In7GaAsSb7 [Cm], tellurium at the antimony position (site 1 of 7), 1 of 21 replaced | PBEsol (remark: doubtful) | substitution energy -0.13 eV
stannite-type Cu2HgSiTe4, bromine at the tellurium position, 1 of 16 replaced | r²SCAN (remark: doubtful) | substitution energy 0.41 eV
L12 Ni3In, platinum at the nickel position, 1 of 24 replaced | r²SCAN | substitution energy -0.65 eV
TiTa3Nb2C3 [P3m1], tungsten at the tantalum position (site 1 of 3), 1 of 12 replaced | PBEsol | substitution energy 0.46 eV
Ba2Pd6CuP [R-3m], zinc at the copper position, 1 of 4 replaced | PBEsol | substitution energy -0.64 eV
Lu2O3 (lutetium sesquioxide) [R-3c], sulfur at the oxygen position, 1 of 18 replaced | r²SCAN | substitution energy 3.43 eV
PdCu2Sn2 [P-6m2], Zn substituting for Pd, 1 in 6 | HSE06 (remark: doubtful: it includes the strain energy of another functional's geometry) | substitution energy 2.18 eV
Cs2GeAs2 [Ibam], tellurium at the arsenic position, 1 of 12 replaced | MACE-MPA-0 (machine-learned potential) | substitution energy -0.68 eV
CaPd4Ge2 [P42/mnm], gold at the palladium position, 1 of 16 replaced | r²SCAN | substitution energy 0.58 eV
La3Ga3Al [P-1], Sr substituting for La (next to 4 Al and 7 Ga), 1 in 12 | r²SCAN (remark: doubtful: the cells may differ in a second way, such as a distortion that only some of them made, so their differences needn't come from the stated change) | substitution energy 0.45 eV
Mg3Rh3Bi [R-3m], arsenic at the bismuth position, 1 of 4 replaced | r²SCAN | substitution energy -0.78 eV
ZrTiFe2Ir2Al2 [P-4m2], platinum at the iron position, 1 of 8 replaced | r²SCAN+rVV10 (remark: doubtful) | substitution energy -1.03 eV
Lu3Au3Sb4 [I-43d], arsenic at the antimony position, 1 of 16 replaced | HSE06 | substitution energy 0.07 eV
ZrSiP2 [P1], tellurium at the phosphorus position (next to 1 Si), 1 of 14 replaced | r²SCAN | substitution energy 1.74 eV
B20 cobalt monosilicide, bismuth at the cobalt position, 1 of 16 replaced | OFR2 | substitution energy 8.24 eV
Ga7Te10 [R32], lead at the tellurium position (site 1 of 5), 1 of 20 replaced | LDA (remark: doubtful: it includes the strain energy of another functional's geometry) | substitution energy 1.53 eV
Pb8S5Se3 [P2/m], tellurium at the selenium position (site 1 of 2), 1 of 6 replaced | PET-OMat-S (machine-learned potential) | substitution energy 0.52 eV
ScPd5Te [P4/mmm], I substituting for Te, 1 in 4 | LDA (remark: doubtful: it includes the strain energy of another functional's geometry) | substitution energy 0.95 eV
Sr3Al2O6 [I4/mmm], S substituting for O (next to 2 Al), 1 in 24 | r²SCAN+D3(BJ)-ATM | substitution energy 4.69 eV
Cu2CdSiSe4 [I-42m], nitrogen at the selenium position, 1 of 16 replaced | HSE06 (remark: doubtful: it includes the strain energy of another functional's geometry) | substitution energy 2.42 eV
Chevrel-phase Mo6BiSe8, tungsten at the molybdenum position, 1 of 12 replaced | PET-MAD-S 1.6 (machine-learned potential) (remark: doubtful: the cells may differ in a second way, such as a distortion that only some of them made, so their differences needn't come from the stated change) | substitution energy 0.46 eV
YScSe2 [P4/mmm], tellurium at the selenium position (next to 2 Sc and 4 Y), 1 of 16 replaced | PBEsol | substitution energy 1.30 eV
TaAs [I41md], Si substituting for As, 1 in 18 | PET-OMat-S (machine-learned potential) | substitution energy 0.58 eV
Hf5Si3 [P-31m], lanthanum at the hafnium position (15-fold site), 1 of 30 replaced | r²SCAN | substitution energy 1.54 eV
C54 titanium disilicide, bismuth at the titanium position, 1 of 12 replaced | PBEsol | substitution energy 5.85 eV
TaW2Mo3 [P4/mmm], Ti substituting for Ta, 1 in 4 | r²SCAN+SOC (remark: doubtful: it includes the strain energy of another functional's geometry) | substitution energy -0.05 eV
La9In3O2 [P-3m1], scandium at the indium position (site 2 of 2), 1 of 6 replaced | HSE06 | substitution energy 1.87 eV
Bi2CuO4 (bismuth cuprate) [I4/mmm], aluminum at the copper position, 1 of 5 replaced | r²SCAN | substitution energy -4.08 eV
Cr3Ir [Pm-3n], zinc at the iridium position, 1 of 8 replaced | r²SCAN+rVV10+SOC | substitution energy 0.90 eV
CaOF [C2/m], N substituting for O, 1 in 8 | r²SCAN | substitution energy 3.15 eV
Li2HfCl6 (lithium hexachlorohafnate), selenium at the chlorine position in a sheet, 1 of 24 replaced | r²SCAN+D3(BJ) (remark: doubtful: it includes the strain energy of another functional's geometry) | substitution energy 3.21 eV
Ba5SrMg4 [P4/mmm], yttrium at the barium position (4-fold site), 1 of 20 replaced | PET-OMAD-S (machine-learned potential) | substitution energy 0.53 eV